Relaxed structures from a DFT study of Ti on Si's site next to interstitial H in Si3N4 (P63/m)

They can include metastable forms and reference structures, such as a clean host or a free molecule. Learned potentials proposed many of the starting structures, and made any amorphous part.

A periodic cell (HN96Si71Ti, net moment 1 μB), relaxed in HSE06:
169
Lattice="0 -13.173 0 11.4082 -6.5865 0 -3.8027 6.5865 11.6245" pbc="T T T"
N 8.641 -15.37 0.722
Si 5.459 -14.794 0.723
Si 10.026 -14.331 0.719
H 4.042 -12.965 0.724
N 5.072 -12.956 0.725
N 1.385 -11.192 0.728
N 8.975 -11.206 0.721
Si -0.204 -10.498 0.728
Si 7.405 -10.488 0.724
N -0.002 -8.779 0.725
N 7.597 -8.782 0.729
N 4.816 -8.724 0.73
Si 1.58 -8.091 0.727
Si 9.196 -8.113 0.728
Si 6.232 -7.73 0.733
N 1.391 -6.37 0.725
N 9.027 -6.384 0.729
N 5.198 -4.694 0.73
Si 3.626 -3.967 0.726
N 3.951 -2.308 0.724
N 0.819 -2.242 0.728
Ti 2.387 -1.183 0.727
N 10.394 -17.581 2.185
Si 7.849 -15.858 2.184
N 6.291 -15.089 2.19
N 9.973 -13.384 2.167
Si 9.803 -11.663 2.179
Si 2.202 -11.611 2.22
N 6.6 -11.01 2.173
N 3.807 -10.928 2.178
Si 4.006 -9.214 2.179
N 9.98 -8.574 2.207
N 2.419 -8.533 2.178
N 6.219 -6.8 2.195
Si 1.372 -5.426 2.182
Si 8.997 -5.435 2.184
Si 6.028 -5.082 2.188
N -0.022 -4.414 2.216
N 2.785 -4.421 2.177
N 7.613 -4.394 2.181
Si 0.151 -2.693 2.203
Si 5.175 -11.946 2.259
N 2.447 -13.27 2.356
N 8.637 -15.36 3.638
Si 5.393 -14.682 3.634
Si 10.02 -14.317 3.623
N 5.221 -12.951 3.649
N 8.968 -11.206 3.63
Si -0.223 -10.474 3.645
Si 7.396 -10.497 3.644
N -0.01 -8.762 3.627
N 4.812 -8.746 3.636
Si 1.583 -8.098 3.635
Si 6.22 -7.739 3.646
N 1.404 -6.376 3.633
N 9.009 -6.377 3.641
N 5.179 -4.604 3.624
Si 3.588 -3.899 3.625
N 1.005 -2.17 3.641
N 3.8 -2.181 3.642
N 1.37 -11.129 3.667
N 7.588 -8.786 3.654
Si 9.175 -8.103 3.652
Si 2.41 -1.127 3.685
Si 5.174 -12.008 5.109
Si 2.197 -11.641 5.103
N 3.795 -10.971 5.089
N 6.575 -10.989 5.089
Si 4.004 -9.254 5.085
N 2.424 -8.546 5.085
N -1.421 -6.78 5.064
N 6.188 -6.782 5.089
Si 1.374 -5.422 5.077
Si 8.98 -5.424 5.091
Si -1.597 -5.057 5.082
Si 6.006 -5.057 5.083
N -0.007 -4.383 5.095
N 2.779 -4.402 5.078
N 7.597 -4.387 5.082
Si 0.204 -2.666 5.095
Si 7.812 -2.674 5.084
N -1.386 -1.967 5.097
N 6.229 -1.96 5.082
N 2.372 -0.192 5.145
N -1.029 2.186 5.094
N 8.617 -15.347 6.529
N 5.207 -12.964 6.547
N 8.971 -11.185 6.526
Si -0.22 -10.487 6.546
Si 7.387 -10.485 6.54
N -0.008 -8.772 6.527
N 4.817 -8.756 6.533
N 7.597 -8.77 6.545
Si 1.584 -8.101 6.534
Si 9.19 -8.097 6.546
Si -1.393 -7.734 6.507
Si 6.217 -7.732 6.539
N 1.404 -6.375 6.526
N 9.009 -6.372 6.542
N 5.168 -4.604 6.533
Si 3.583 -3.901 6.529
N 3.793 -2.186 6.542
Si 5.386 -1.517 6.535
N 1.367 -11.184 6.557
N 1.011 -2.175 6.553
Si 2.408 -1.148 6.569
N -1.43 -6.78 7.934
Si 5.177 -12.011 7.996
N 3.796 -10.972 7.991
N 6.575 -10.986 7.989
Si 4.011 -9.258 7.983
N 2.428 -8.544 7.987
N 6.184 -6.78 7.987
Si 1.37 -5.422 7.965
Si -1.607 -5.056 7.979
Si 6.01 -5.056 7.982
N -0.009 -4.387 7.996
N 2.774 -4.405 7.982
N 7.599 -4.383 7.979
Si 0.198 -2.67 7.999
Si 7.811 -2.666 7.986
N -1.38 -1.959 7.996
N 6.219 -1.971 7.984
N 2.385 -0.194 8.013
Si -2.427 1.165 7.993
Si 2.203 1.531 8.003
N -1.024 2.186 7.999
Si 7.382 -10.473 9.437
N -0.001 -8.767 9.431
N 4.835 -8.771 9.428
N 7.595 -8.761 9.445
Si 1.591 -8.096 9.436
Si -1.392 -7.714 9.393
Si 6.218 -7.729 9.436
N 1.418 -6.365 9.425
N 5.166 -4.621 9.435
N -2.434 -4.544 9.415
Si 3.593 -3.912 9.427
N 1.008 -2.162 9.449
N 3.784 -2.201 9.43
Si -2.22 -1.51 9.444
Si 5.372 -1.518 9.43
Si 2.416 -1.154 9.449
N -2.4 0.212 9.44
N 5.207 0.208 9.443
N -2.797 4.417 9.44
N 1.377 1.985 9.46
Si -0.214 2.688 9.452
N -1.354 -6.684 10.723
Si 1.372 -5.36 10.815
Si 5.194 -12.022 10.899
N 3.811 -10.98 10.894
N 6.591 -10.994 10.896
Si 4.047 -9.271 10.884
N 2.489 -8.502 10.88
N 6.17 -6.797 10.894
Si 6.001 -5.076 10.888
Si -1.6 -5.025 10.862
N 2.798 -4.425 10.899
N 7.584 -4.413 10.858
N 0.004 -4.343 10.905
Si 7.757 -2.693 10.877
Si 0.203 -2.628 10.905
N 6.177 -1.988 10.874
N -1.384 -1.946 10.901
N 2.416 -0.213 10.897
Si -2.431 1.161 10.892
Si 2.226 1.505 10.896
N -1.017 2.166 10.9

A periodic cell (HN96Si71Ti, charge -1), relaxed in HSE06:
169
Lattice="0 -13.173 0 11.4082 -6.5865 0 -3.8027 6.5865 11.6245" pbc="T T T"
Si 11.167 -17.044 0.725
N 8.628 -15.349 0.718
Si 5.453 -14.706 0.722
Si 10.014 -14.302 0.715
Ti 2.557 -14.098 0.726
N 5.212 -12.977 0.726
H 3.014 -12.435 0.727
N 8.992 -11.185 0.721
N 1.32 -11.145 0.727
Si 7.404 -10.493 0.726
N 7.618 -8.779 0.731
N -0.016 -8.744 0.722
N 4.827 -8.74 0.732
Si 1.586 -8.094 0.727
Si 9.215 -8.106 0.727
Si 6.238 -7.739 0.737
N 1.407 -6.367 0.726
N 9.03 -6.379 0.725
N 5.184 -4.668 0.729
Si 3.614 -3.923 0.726
N 3.918 -2.25 0.723
N 0.994 -2.147 0.727
Si 2.228 -11.662 2.145
N 10.372 -17.557 2.185
Si 7.831 -15.857 2.176
N 6.262 -15.132 2.191
N 9.979 -13.36 2.166
Si 5.182 -12.005 2.184
Si 9.825 -11.632 2.177
N 6.598 -11 2.176
N 3.823 -10.946 2.201
Si 4.016 -9.244 2.182
N 10.037 -8.555 2.19
N 2.432 -8.535 2.176
N 6.218 -6.797 2.192
Si 1.384 -5.421 2.18
Si 8.995 -5.431 2.18
Si 6.021 -5.078 2.181
N 0.007 -4.382 2.187
N 2.795 -4.413 2.18
N 7.608 -4.397 2.175
Si 0.23 -2.656 2.175
N 2.331 -13.326 2.45
N 8.631 -15.355 3.625
Si 5.393 -14.69 3.632
Si 10.021 -14.32 3.607
N 5.226 -12.964 3.633
N 8.984 -11.19 3.631
N 1.389 -11.138 3.638
Si -0.199 -10.485 3.631
Si 7.397 -10.497 3.633
N -0.007 -8.764 3.619
N 7.609 -8.783 3.641
N 4.823 -8.747 3.638
Si 1.59 -8.104 3.628
Si 9.203 -8.109 3.638
Si 6.232 -7.742 3.641
N 1.408 -6.377 3.631
N 9.022 -6.383 3.633
N 5.179 -4.622 3.63
Si 3.594 -3.912 3.635
N 1.016 -2.219 3.674
N 3.804 -2.199 3.668
Si 2.398 -1.18 3.746
Si 5.182 -12.017 5.085
Si 2.201 -11.651 5.078
N 3.802 -10.98 5.091
N 6.585 -10.993 5.084
Si 4.011 -9.264 5.081
N 2.431 -8.547 5.082
N -1.427 -6.79 5.051
N 6.2 -6.79 5.09
Si 1.378 -5.436 5.087
Si 8.992 -5.431 5.083
Si -1.6 -5.067 5.086
Si 6.014 -5.067 5.083
N -0.008 -4.407 5.106
N 2.784 -4.418 5.088
N 7.605 -4.396 5.073
Si 0.201 -2.694 5.11
Si 7.813 -2.681 5.071
N -1.377 -1.974 5.097
N 6.229 -1.972 5.084
N -1.016 2.177 5.083
N 2.377 -0.206 5.172
N 8.621 -15.366 6.517
N 5.219 -12.968 6.539
N 1.378 -11.193 6.547
N 8.976 -11.194 6.535
Si -0.209 -10.499 6.535
Si 7.394 -10.495 6.539
N -0.004 -8.782 6.513
N 4.821 -8.764 6.533
N 7.603 -8.778 6.544
Si 1.589 -8.109 6.533
Si 9.196 -8.107 6.546
Si -1.391 -7.748 6.485
Si 6.222 -7.742 6.539
N 1.411 -6.384 6.539
N 9.017 -6.382 6.536
N 5.173 -4.616 6.532
Si 3.586 -3.912 6.54
Si 5.39 -1.521 6.535
N 1.015 -2.193 6.564
N 3.797 -2.197 6.557
Si 2.411 -1.16 6.591
N -1.428 -6.795 7.904
Si 5.19 -12.016 7.991
N 3.806 -10.978 7.993
N 6.586 -10.99 7.991
Si 4.015 -9.262 7.985
N 2.431 -8.557 7.984
N 6.183 -6.79 7.986
Si 1.375 -5.434 7.992
Si -1.606 -5.067 8.003
Si 6.008 -5.067 7.984
N -0.006 -4.398 7.999
N 2.782 -4.414 7.993
N 7.599 -4.405 7.968
Si 0.204 -2.684 8.012
Si 7.807 -2.692 7.97
N -1.374 -1.961 7.999
N 6.227 -1.976 7.983
N 2.395 -0.201 8.025
Si -2.421 1.153 7.989
Si 2.212 1.523 7.996
N -1.016 2.169 7.989
Si -1.403 -7.767 9.331
Si 7.405 -10.483 9.444
N 0.003 -8.786 9.404
N 4.829 -8.764 9.433
N 7.599 -8.762 9.447
Si 1.592 -8.105 9.438
Si 6.22 -7.731 9.441
N 1.423 -6.379 9.444
N -2.417 -4.554 9.442
N 5.181 -4.607 9.436
Si 3.593 -3.913 9.444
N 3.805 -2.198 9.448
Si 5.399 -1.523 9.441
N -2.395 0.211 9.445
N 5.221 0.205 9.441
Si -0.207 2.675 9.442
N -2.787 4.368 9.406
N 1.019 -2.164 9.454
Si -2.213 -1.516 9.451
Si 2.427 -1.157 9.463
N 1.38 1.969 9.452
N -1.469 -6.74 10.627
Si 5.192 -12.017 10.894
N 3.807 -10.982 10.895
N 6.568 -10.968 10.89
Si 4.03 -9.27 10.884
N 2.46 -8.545 10.878
N 6.177 -6.774 10.887
Si 1.378 -5.42 10.893
Si -1.575 -5.076 10.935
Si 6.023 -5.046 10.891
N 0.02 -4.361 10.883
N 2.795 -4.415 10.9
N 7.613 -4.381 10.888
Si 0.212 -2.659 10.907
Si 7.836 -2.655 10.904
N 6.234 -1.968 10.889
N -1.371 -1.949 10.904
N 2.415 -0.21 10.907
Si -2.418 1.166 10.896
Si 2.219 1.51 10.901
N -1.006 2.173 10.897

A periodic cell (HN96Si71Ti, charge -2, net moment 1 μB), relaxed in HSE06:
169
Lattice="0 -13.173 0 11.4082 -6.5865 0 -3.8027 6.5865 11.6245" pbc="T T T"
Ti 9.447 -8.178 0.599
N 8.637 -15.339 0.715
Si 5.424 -14.681 0.714
Si 10.035 -14.297 0.708
N 5.209 -12.962 0.722
N 1.364 -11.211 0.736
N 8.986 -11.191 0.741
Si -0.225 -10.497 0.729
Si 7.389 -10.486 0.72
N -0.005 -8.777 0.73
N 7.533 -8.817 0.708
N 4.777 -8.735 0.728
Si 1.587 -8.111 0.735
Si 6.238 -7.757 0.717
N 1.438 -6.392 0.732
N 8.97 -6.262 0.731
N 5.199 -4.606 0.724
Si 3.601 -3.908 0.729
N 3.855 -2.198 0.73
N 1.192 -2.359 0.807
Si 2.446 -1.195 0.755
N 10.39 -17.561 2.197
Si 7.836 -15.838 2.176
N 6.266 -15.109 2.163
N 2.405 -13.386 2.199
N 10.001 -13.381 2.182
Si 5.185 -12.014 2.175
Si 2.209 -11.664 2.184
Si 9.832 -11.647 2.179
N 3.799 -10.978 2.18
N 6.592 -11.018 2.186
Si 4.011 -9.258 2.178
N 2.418 -8.573 2.192
N 6.189 -6.79 2.176
Si 1.409 -5.455 2.183
Si 8.981 -5.417 2.175
Si 6.026 -5.067 2.176
N 2.826 -4.453 2.188
N 0.03 -4.44 2.224
N 7.601 -4.365 2.211
Si 0.295 -2.73 2.234
N 10.174 -8.607 2.359
N 8.64 -15.347 3.637
Si 5.415 -14.686 3.603
Si 10.037 -14.325 3.632
N 5.204 -12.965 3.627
N 1.376 -11.206 3.639
N 8.984 -11.22 3.641
Si -0.209 -10.497 3.641
Si 7.409 -10.497 3.624
N 4.832 -8.762 3.629
N 7.631 -8.784 3.645
Si 1.596 -8.116 3.642
Si 6.25 -7.744 3.618
N 1.428 -6.397 3.643
N 9.015 -6.375 3.645
N 5.193 -4.616 3.634
Si 3.607 -3.919 3.632
N 3.835 -2.201 3.618
N 0.006 -8.782 3.652
Si 9.24 -8.109 3.659
N 1.11 -2.237 3.702
Si 2.452 -1.166 3.652
N 6.249 -1.96 5.045
Si 5.185 -12.01 5.076
Si 2.215 -11.652 5.088
N 3.805 -10.972 5.078
N 6.591 -10.996 5.081
Si 4.025 -9.259 5.081
N 2.436 -8.564 5.092
N -1.401 -6.797 5.093
N 6.208 -6.798 5.079
Si 1.384 -5.437 5.083
Si 8.988 -5.436 5.093
Si -1.587 -5.071 5.09
Si 6.023 -5.071 5.082
N 0.003 -4.396 5.107
N 2.794 -4.429 5.079
N 7.611 -4.389 5.101
Si 0.223 -2.677 5.112
Si 7.829 -2.675 5.089
N -1.355 -1.955 5.141
N 2.401 -0.201 5.097
N -1.014 2.174 5.097
N 8.627 -15.351 6.548
N 5.205 -12.962 6.519
N 1.38 -11.195 6.54
N 8.977 -11.216 6.543
Si -0.212 -10.501 6.549
Si 7.397 -10.503 6.536
N 0.004 -8.787 6.546
N 4.831 -8.763 6.534
N 7.614 -8.79 6.541
Si 1.595 -8.114 6.54
Si -1.38 -7.746 6.548
Si 6.24 -7.747 6.531
N 1.402 -6.392 6.533
N 5.172 -4.629 6.524
Si 3.589 -3.918 6.529
N 3.798 -2.198 6.492
Si 5.388 -1.515 6.473
Si 2.42 -1.158 6.546
Si 9.2 -8.098 6.564
N 9.008 -6.373 6.558
N 1.022 -2.18 6.57
N 6.211 -1.967 7.887
Si 5.195 -12.042 7.998
N 3.819 -10.983 7.983
N 6.59 -11.003 7.99
Si 4.029 -9.264 7.991
N 2.438 -8.56 7.989
N -1.392 -6.793 7.997
N 6.224 -6.799 7.973
Si 1.366 -5.439 7.982
Si -1.597 -5.075 8
Si 6 -5.081 7.983
N -0.011 -4.393 7.996
N 2.764 -4.427 7.965
N 7.588 -4.383 8.007
Si 0.198 -2.677 8.009
Si 7.793 -2.659 8.016
N -1.384 -1.968 8.015
N 2.377 -0.198 7.989
Si -2.438 1.167 8.011
Si 2.221 1.526 7.991
N -1.02 2.174 7.999
N 3.72 -2.221 9.336
Si 5.329 -1.603 9.335
Si 7.396 -10.487 9.444
N 0.004 -8.785 9.446
N 7.603 -8.77 9.442
N 4.833 -8.743 9.436
Si 1.593 -8.108 9.44
N 1.394 -6.385 9.435
N 5.11 -4.73 9.402
Si 3.573 -3.942 9.427
Si 2.387 -1.158 9.44
N 5.224 0.163 9.443
N 1.386 1.983 9.436
N -2.798 4.453 9.448
Si -1.387 -7.747 9.458
Si 6.232 -7.707 9.454
N -2.435 -4.63 9.452
N 0.981 -2.17 9.46
Si -2.219 -1.505 9.461
N -2.391 0.217 9.46
Si -0.205 2.67 9.452
N 6.05 -2.493 10.537
Si 5.187 -12.015 10.901
N 3.802 -10.96 10.853
N 6.583 -10.97 10.884
Si 4.027 -9.255 10.886
N 2.449 -8.534 10.884
N -1.393 -6.811 10.924
N 6.217 -6.742 10.895
Si 1.372 -5.433 10.891
Si -1.604 -5.09 10.911
Si 6.046 -4.945 10.876
N -0.015 -4.398 10.901
N 2.777 -4.436 10.887
N 7.655 -4.347 10.935
Si 0.189 -2.677 10.912
N -1.397 -1.985 10.906
N 2.372 -0.204 10.885
Si -2.424 1.185 10.918
Si 2.22 1.521 10.893
N -0.976 2.146 10.9
Si 7.736 -2.507 10.953
H 7.336 -0.92 11.439

A periodic cell (HN96Si71Ti, charge -3), relaxed in HSE06:
169
Lattice="0 -13.173 0 11.4082 -6.5865 0 -3.8027 6.5865 11.6245" pbc="T T T"
N 5.394 -12.935 0.632
N 3.993 -2.352 0.641
N 8.634 -15.367 0.718
Si 10.006 -14.31 0.717
N 8.979 -11.194 0.718
N 1.354 -11.083 0.715
Si -0.219 -10.458 0.727
Si 7.389 -10.496 0.728
N 7.625 -8.779 0.735
N -0.018 -8.74 0.724
N 4.83 -8.735 0.74
Si 1.59 -8.102 0.729
Si 9.228 -8.115 0.727
Si 6.246 -7.742 0.74
N 1.391 -6.378 0.72
N 9.043 -6.383 0.727
N 5.183 -4.745 0.728
Si 3.624 -3.959 0.706
N 1.006 -2.238 0.735
Si 5.426 -14.677 0.751
Ti 2.69 -14.108 0.842
H 3.089 -12.39 0.835
Si 2.234 -11.688 2.124
N 10.388 -17.562 2.188
Si 7.828 -15.865 2.177
N 6.279 -15.135 2.196
N 9.954 -13.37 2.167
Si 5.137 -12.082 2.15
Si 9.811 -11.642 2.179
N 6.572 -11.001 2.172
N 3.829 -10.949 2.241
Si 4.023 -9.26 2.194
N 10.036 -8.569 2.195
N 2.444 -8.524 2.177
N 6.234 -6.806 2.202
Si 1.374 -5.431 2.175
Si 9.01 -5.434 2.181
Si 6.022 -5.087 2.181
N -0.012 -4.412 2.203
N 2.796 -4.447 2.167
N 7.615 -4.409 2.176
Si 0.243 -2.677 2.162
N 1.947 -13.282 2.516
N 8.631 -15.367 3.628
Si 5.336 -14.655 3.571
Si 10.008 -14.322 3.611
N 8.967 -11.201 3.634
Si -0.183 -10.477 3.635
Si 7.377 -10.504 3.621
N -0.016 -8.752 3.618
N 7.611 -8.786 3.649
N 4.824 -8.735 3.648
Si 1.589 -8.115 3.628
Si 9.208 -8.117 3.636
Si 6.238 -7.745 3.647
N 1.4 -6.387 3.63
N 9.027 -6.386 3.636
N 5.168 -4.611 3.622
Si 3.571 -3.887 3.611
N 3.745 -2.17 3.64
N 5.265 -12.936 3.673
N 1.424 -11.036 3.658
N 1.01 -2.295 3.69
Si 2.307 -1.144 3.715
Si 5.195 -12 5.102
Si 2.202 -11.634 5.068
N 3.808 -10.972 5.118
N 6.587 -10.965 5.099
Si 4.01 -9.26 5.086
N 2.436 -8.533 5.089
N -1.446 -6.796 5.057
N 6.202 -6.784 5.093
Si 1.376 -5.442 5.078
Si 8.991 -5.423 5.079
Si -1.614 -5.075 5.09
Si 6.005 -5.057 5.072
N -0.02 -4.427 5.122
N 2.781 -4.423 5.076
N 7.599 -4.392 5.068
Si 0.196 -2.718 5.115
Si 7.784 -2.668 5.062
N -1.379 -1.981 5.103
N 6.197 -1.973 5.055
N -1.014 2.176 5.084
N 2.355 -0.193 5.176
N 8.607 -15.365 6.511
N 8.976 -11.193 6.542
Si -0.206 -10.497 6.536
Si 7.401 -10.484 6.547
N -0.009 -8.779 6.508
N 4.822 -8.755 6.539
Si 1.587 -8.108 6.537
Si 9.201 -8.1 6.546
Si -1.402 -7.749 6.498
Si 6.221 -7.736 6.541
N 1.414 -6.384 6.533
N 9.019 -6.376 6.531
N 5.169 -4.614 6.527
Si 3.583 -3.903 6.521
N 3.794 -2.19 6.543
Si 5.389 -1.516 6.517
N 5.227 -12.961 6.553
N 1.382 -11.181 6.553
N 7.606 -8.766 6.555
N 1.015 -2.198 6.565
Si 2.406 -1.153 6.578
N -1.44 -6.798 7.914
Si 5.197 -12.01 7.999
N 3.809 -10.977 8
N 6.592 -10.982 7.998
Si 4.012 -9.26 7.989
N 2.429 -8.558 7.985
N 6.18 -6.787 7.989
Si 1.38 -5.429 7.979
Si -1.604 -5.073 8.015
Si 6.009 -5.064 7.978
N -0.002 -4.397 7.995
N 2.783 -4.399 7.977
N 7.599 -4.406 7.956
Si 0.208 -2.685 8.013
Si 7.81 -2.69 7.975
N -1.368 -1.955 7.997
N 6.229 -1.974 7.972
N 2.393 -0.197 8.02
Si -2.419 1.156 7.987
Si 2.212 1.528 7.997
N -1.012 2.167 7.988
N -0.002 -8.776 9.39
N 4.835 -8.772 9.431
Si -1.419 -7.745 9.384
Si 6.219 -7.735 9.443
N 1.443 -6.372 9.416
N 5.18 -4.607 9.426
N -2.398 -4.528 9.443
Si 3.605 -3.887 9.422
N 3.821 -2.179 9.419
Si 5.416 -1.516 9.438
N -2.41 0.201 9.431
N 5.237 0.211 9.447
Si -0.208 2.686 9.45
N -2.783 4.348 9.409
Si 7.42 -10.485 9.452
N 7.6 -8.762 9.452
Si 1.591 -8.103 9.452
N 1.023 -2.155 9.451
Si -2.21 -1.521 9.451
Si 2.435 -1.155 9.455
N 1.383 1.97 9.455
N -1.514 -6.725 10.65
Si 5.203 -12.014 10.902
N 3.813 -10.986 10.896
N 6.58 -10.971 10.895
Si 4.017 -9.265 10.885
N 2.471 -8.537 10.875
N 6.161 -6.78 10.887
Si 1.422 -5.397 10.853
Si 6.015 -5.05 10.887
N 0.044 -4.355 10.877
N 7.601 -4.402 10.866
N 2.804 -4.347 10.866
Si 0.222 -2.66 10.911
N 6.238 -1.977 10.884
N -1.36 -1.937 10.901
N 2.435 -0.221 10.902
Si -2.43 1.153 10.888
Si 2.225 1.5 10.901
N -1.005 2.123 10.879
Si -3.551 3.919 10.928
Si -1.55 -5.091 10.953
